Calculated properties

Task: estimate the r2SCAN result for HfO₂ in the tetragonal P42/nmc phase with 6.25% aluminum and 6.25% niobium substitution on the cation sublattice (clamped to the polar phase's (001) plane at -2% biaxial strain, in its own lowest orientation, one quasi-random Hf28Al2Nb2O64 cell) (remark: the same calculation in r2SCAN+rVV10 missed its lab check; the tetragonal cell is distorted, and is tetragonal only on average).
Answer: mean static relative permittivity at constant strain 26.4, static ε_zz at fixed strain (z along both the film normal and the fourfold axis) 17.3, minimum principal static dielectric constant (clamped, constant strain) 17.2, intermediate principal clamped static permittivity ε^S 28.8 and maximum principal value of the clamped static dielectric tensor (constant strain) 33.4

Task: estimate the r2SCAN result for copper (Fm-3m) (in hydrostatic tension).
Answer: relative volume change at 12% mean linear strain 40.5 %, relative volume change at 14% mean linear strain 48.2 %, relative volume change at 16% mean linear strain 56.1 % and relative volume change at 18% mean linear strain 64.3 %

Q: What does r²SCAN+rVV10 give for the etch step (*N)SiF3 + NH3(g) → *NH + SiF3(NH2)(g) (NH3 breaking the last Si-N back bond; once the site has reacted with 2 HF) on β-Si₃N₄(0001) with a NH₂ coverage of 6.0 nm⁻² and a NH coverage of 6.0 nm⁻² (1.50 nm² cell)?
A: The new nitrogen–hydrogen bond length in the product is 1.02 Å.

Task: estimate the HSE06 ΔSCF on r²SCAN+rVV10 geometries result for a surface O atom (bonded to H and Ga, and to Al of the adsorbate; donating an H bond to O; 0.1 Å above the adsorbate-free surface's top heavy atom) beside intact adsorbed AlMe3 on InGaZnO₄ (amorphous, 6.9 surface OH per nm²) (coverage 0.86 per nm²) (remark: its lab check passed, but had no case like this; one small patch, and a learned potential made the glass; the surface is metastable, as it has a lower form; at best metastable, as a reacted form is lower).
Answer: binding energy E_b of the oxygen 1s level with respect to the vacuum level of the surface without adsorbates (calibrated to one measured line) 537.19 eV and O 1s chemical shift referenced to the substrate's own O 1s line 2.66 eV

Q: What does optB88-vdW//rev-vdW-DF2 give for *NH₂ → *NH + *H over Mo(321) (remark: the same calculation in rev-vdW-DF2 missed its lab check)?
A: The activation energy (E_a) relative to the adsorbed reactant state is 1.11 eV.

Q: What does LC-ωPBE-D3(BJ)/SMD//B3LYP-D4 with no outer waters give for the conversion of [Hf(HPO₄)(OH)₂(H₂O)₃] to [Hf(HPO₄)(H₂PO₄)(OH)(H₂O)₃] in water with uptake of H₃PO₄ and release of H₂O (ligand, in any protonation state: phosphate) (remark: not checked against measurements, and ωB97M-V/SMD's mean absolute error on binding constants is 8.1 log units)?
A: The common logarithm of the reaction equilibrium constant at 25 °C is 10.9.

Q: What does RPBE give for S substituting for Ni at the NiAl(110)/Si-terminated 3C-SiC(111) coincidence interface (one solute atom per 1.16 nm², matched at 10:14 surface cells, rotated by 10.9°, SiC strained by 1.4% and -0.6%) (remark: the same calculation in r2SCAN missed its lab check; an idealized interface, with no sites tried inside the SiC)?
A: The Rice-Wang strengthening energy per solute atom (positive = strengthening, negative = embrittling), solute remaining on the NiAl surface is -0.94 eV.

Task: estimate the HSE06 on r²SCAN+rVV10 geometries result for a self-supporting (110)-cut sheet of orthorhombic HfO₂ (polar space group Pmn2_1, No. 31) made up of 3 layers of cations (indexed on a 3.4 × 5.1 × 3.8 Å cell, bare) (remark: this method missed its lab check; the k-mesh can miss a band edge).
Answer: ionization energy from the bulk VBM averaged over both surfaces 7.85 eV

Q: What does PW6B95-D3(BJ)//ωB97X-D3(BJ) give for the gas-phase reaction Al(CH3CH(CH3)O)(CH3)2 + B(OH)(OSiH3)2 → Al(OB(OSiH3)2)(CH3CH(CH3)O)(CH3) + CH4 (second reactant: a molecular model of boron's hydroxyl; surface modeled: silica) (remark: not checked against measurements)?
A: The Δ‡H at 298 K (singlet PES, referenced to separated reactants) is -18.6 kJ/mol.

Q: What does HSE06 on r²SCAN geometries give for an O atom (bonded to 3 In and 1 Zn at 1.95 to 2.23 Å) in a-InGaZnO (In:Ga:Zn = 3:1:2) (defect-free, quenched sample 5) (remark: such values missed their lab check; a learned potential made the glass)?
A: The ¹⁷O NMR quadrupolar coupling parameter C_Q is -0.75 MHz.

Q: What does rev-vdW-DF2 give for the reaction Al(acac)Cl2* → AlCl2* + acac* on Al-terminated θ-CuAl2(001) (acac: acetylacetonate) (remark: this method missed its lab check; an adsorbate has partly split; DFT didn't follow the whole path)?
A: The activation energy (E_a) relative to the adsorbed reactant state is 1.02 eV.

Task: estimate the r²SCAN+rVV10 result for the reaction Si-N + NH3 → Si-NH2 + H-N of one molecule with one Si-N bond in amorphous SiCN:H with a hydrogen content of 39 at.% (simulation cell Si₃₆N₂₂C₂₈H₅₄) (at one 1.77 Å bond picked for a low transition state, with the attacked Si bonded to 3 N and 1 C, and the leaving N to 3 Si at angles of 118° and 122° to the bond, in the product) (remark: the glass is a bond-switching model).
Answer: leaving-group distance d(Si–N_lg) at the attacked Si 3.50 Å, Si···N separation of the attacked centre and the guest molecule's N 1.69 Å, internuclear distance r from the transferred H to the N of the attacking molecule 2.55 Å and leaving N–transferred H separation 1.02 Å

Task: estimate the transition-state theory on rev-vdW-DF2//r²SCAN+rVV10 result for the reaction O-H* + MoCl5 → O-MoCl4* + HCl at a full inhibitor layer of CF3COOH (bound by CF3COOH + OH* → C2O2F3* + H2O; 3.6 per nm²) on a-Al₂O₃ with an OH site density of 7.2 sites/nm² (1.11 nm² cell, gas at 10 Pa) (remark: not checked against measurements; one patch of a glass that a learned potential made; the slab has a lower form; with estimated vibrations).
Answer: log10(r_net / s⁻¹) per site at 250 °C, competing reactions neglected -17.7, log10(r_net / s⁻¹) per site at 400 °C, competing reactions neglected -14.3 and log10(r_net / s⁻¹) per site at 550 °C, competing reactions neglected -12.1

Task: estimate the ωB97M-V/SMD//B3LYP-D4 result for hydrolysis of the Si–O bond in the SiO₂ cluster model SiF₃-OSi(OH)₃ by H2O in aqueous solution (3 further explicit waters, in pure water, associative path) (remark: this method missed its lab check).
Answer: E_el(reactant complex) − E_el(separated reactants) -46.3 kJ/mol, electronic energy of the Si–O bond-forming first transition state with respect to the separated reactants -45.5 kJ/mol, ΔE_elec of the first intermediate (adduct) vs. separated reactants -58.6 kJ/mol, ΔE(TS2, H transfer) relative to separated reactants -48.8 kJ/mol, electronic energy ΔE of intermediate 2 (adduct) referenced to the free reactants -61.5 kJ/mol and ΔE_el of the H-transfer transition state TS3 vs. separated reactants -32.7 kJ/mol

Q: What does transition-state theory on optB88-vdW//r²SCAN+rVV10 give for MoCl5 adsorbed on Si(100)-(2×1), with one H on each dimer atom (1.18 nm² cell, gas at 10 Pa) (remark: not checked against measurements)?
A: The log10(equilibrium coverage) of the molecularly adsorbed species at 250 °C, as a fraction of sites and with reactions neglected is -4.8.

Q: What does PBEsol ΔSCF on r²SCAN+rVV10 geometries give for an F atom (in CF; bonded to C) of reacted CF2 (split into CF (on Co and Si) and F (on Si)) on clean CoSi₂(111) surface with Si–Co–Si trilayer termination (coverage 0.91 per nm²) (remark: its lab check passed, but had no case like this; other products may be lower)?
A: The F 1s core-level binding energy (CLBE, Fermi-level reference, aligned to one measured peak) is 684.82 eV.

Task: estimate the r²SCAN+rVV10 result for a freestanding ZrO₂ membrane with (101) faces and 8 cation layers, derived from the polar oIII polymorph (Pca2_1) (polar axis c, at +3% biaxial strain, with 1 × (OH⁻ added on the positive face and H⁺ added on the negative face) per 39 Å² cell) (remark: not checked against measurements).
Answer: polar displacement at the film center normalized to the bulk value (along the bulk polar direction) 112 %, in-plane cation–anion polar displacement magnitude δ_∥ at the film center 0.175 Å and mid-slab polar offset of cations from anions in the direction of the positive surface 0.202 Å

Q: What does rev-vdW-DF2 give for the reaction (CH3)2NNH2* → N(CH3)2* + NH2* on N-terminated ε-TaN(10-11)?
A: The d_TS(N–N) of the breaking bond is 1.76 Å, the magnitude of the imaginary frequency at the transition state in the rigid-slab approximation is 624 cm-1, the net atomic Bader charges summed over the adsorbate in the transition state is -0.17 e and the ZPE(TS) − ZPE(reactant state) is -0.09 eV.

Task: estimate the HSE06 on r²SCAN geometries result for a Ga atom (bonded to 5 O; 3.44 Å from the defect) at an O vacancy (charge 0; the missing O was bonded to 4 Ga; nearest metals Ga at 1.3 Å, Ga at 1.6 Å, Ga at 2.3 Å, Ga at 2.3 Å and Ga at 3.4 Å) in amorphous In-Ga oxide (In:Ga = 1:5) (remark: such values missed their lab check; a learned potential made the glass).
Answer: ⁷¹Ga NMR quadrupolar coupling parameter C_Q 12.9 MHz

Q: What does scalar-relativistic r²SCAN give for the potassium–zirconium neutral-atom pair in isolation (lowest electronic state found, head-on collision, by centre-of-mass energy) (remark: not checked against measurements)?
A: The internuclear separation at closest approach for E = 300 eV is 0.813 Å, the internuclear separation at closest approach for E = 1000 eV is 0.557 Å and the internuclear separation at closest approach for E = 3000 eV is 0.3817 Å.

Task: estimate the DD-RSH-CAM result for the Mg interstitial in In₄AsP₃ (P-43m) (an ordered alloy).
Answer: minimum Mg–P interatomic distance in charge state +2 2.54 Å

Task: estimate the r²SCAN+rVV10 result for aluminum- and fluorine-doped HfO₂ in the nonpolar Pbcn o-phase (12.5% of cation sites and 6.25% of anion sites, respectively) (stress-free, one quasi-random Hf28Al4O60F4 cell).
Answer: ECN(Al) 5.6, mean bond distance of Al to its bonded neighbours 1.906 Å, ECN(Hf) 5.7, mean bond distance of Hf to its bonded neighbours 2.073 Å, ECN(O) 2.9 and mean bond distance of O to its bonded neighbours 2.046 Å

Q: What does rev-vdW-DF2 give for interstitial H in the Ru(0001) subsurface (the most weakly bound atom of an adsorbed layer of 15.7 H atoms/nm² (9 per cell), with the others left on the surface, most stable site up to 2.15 Å deep) (remark: this method missed its lab check on pure metals)?
A: The relative energy (on-surface hydrogen taken as zero) is 0.89 eV.

Q: What does CCSD(T)//ωB97X-D3(BJ) give for electron-impact ion-pair formation from gas-phase Nb(OH)₂ yielding Nb(OH)⁺ and OH⁻ (remark: not checked against measurements)?
A: The thermochemical onset at 0 K is 10.39 eV.

Task: estimate the LAK + Landauer transport result for the CsCl-type NiAl(110) / one sheet of 2H-MoS2 / CsCl-type NiAl(110) junction (listed from the bottom up, matched at 9:12:9 surface cells, strained by up to 1.7%, each crystal's close-packed rows turned from the last one's by 14° then 14°, taking the sheet's zigzag rows) (remark: the same calculation in r2SCAN missed its lab check on sharp joins of pure metals; an idealized interface).
Answer: RA product 2.68 fΩ m², electron reflection coefficient R (mean) 73.4 % and area-normalized Landauer conductance 0.2742 ×10¹⁵ S/m²

Q: What does HSE06 give for interstitial Ga in β-Ga2O3 (C2/m) (net spin 1 μB at charge +2 and 0 μB at charge +1) (remark: one charge is never the lowest (negative U); such energies were too low in their lab check)?
A: The vertical optical transition energy for electron ionization at q = +1 is 1.99 eV.

Q: What does ωB97M-V//ωB97X-D3(BJ) give for the gas-phase dissociative electron attachment e⁻ + SiMe2Ph → SiMePh⁻ + CH3 (remark: not checked against measurements)?
A: The thermochemical onset at 0 K is 1.78 eV.

Q: What does HSE06 on r²SCAN geometries give for InGaZnO4 (R3m) with Sb on 25% of the In sites (3.1×10²¹ cm⁻³) (crystal with Ga and Zn in separate layers, periodic array of neutral dopants, at the undoped r2SCAN lattice, no spin-orbit coupling) (remark: not checked against measurements; one dopant per cell can't show mixed charge states)?
A: The free carriers per dopant in the host bands is 0.00.

Q: What does ωB97M-V//ωB97X-D3(BJ) give for anion dissociation (RhCl₂(OH)⁻ → RhCl(OH)⁻ + Cl, gas phase) (remark: not checked against measurements)?
A: The dissociation energy at 0 K is 3.33 eV.

Task: estimate the r²SCAN with spin–orbit coupling result for TaRuP (Pnma) (r2SCAN structure, axes b < a < c).
Answer: (ρ₀λ)_a, constant mean free path 36.8 ×10⁻¹⁶ Ω m², ρ₀λ product along b (constant mean free path approximation) 34.4 ×10⁻¹⁶ Ω m², resistivity–mean free path product for transport along c, constant-λ approximation 69.2 ×10⁻¹⁶ Ω m² and product of bulk resistivity and electron mean free path ρ_0λ (constant λ, conductivity averaged over directions) 42.4 ×10⁻¹⁶ Ω m²

Task: estimate the LDA result for polar orthorhombic (Pca21) Hf0.5Zr0.5O2 ((101) film at +1% biaxial strain, one quasi-random Hf16Zr16O64 cell, single domain, axis 1 the long one and 3 along the polarization as counted from fluorite) (remark: not checked against measurements).
Answer: elastic tensor component C44 88 GPa, elastic tensor component C55 91 GPa and elastic tensor component C66 131 GPa

Task: estimate the ωB97M-V//ωB97X-D3(BJ) result for the gas-phase dissociative ionization e⁻ + Sb(vinyl) → Sb + C2H3⁺ + 2 e⁻ (remark: not checked against measurements).
Answer: thermochemical onset at 0 K 10.97 eV